Computed values

| Crystal | System | Theory | Shortest central atom–ligand distance d(Ni–Cl) [angstrom] | Largest Ni–Cl separation between centre and ligand [angstrom] | d(Ni–As) [angstrom] | θ$_{min}$(As–Ni–Cl) [degrees] | Widest angle at nickel between Ni–As and Ni–Cl bonds [degrees] | Angle between two Ni–Cl bonds [degrees] |
|---|---|---|---|---|---|---|---|---|
| gaseous NiCl2(AsH3)⁺ | doublet, cation of: (arsine)dichloronickel | ωB97X-D3(BJ) | 2.036 | 2.054 | 2.240 | 84 | 93 | 177 |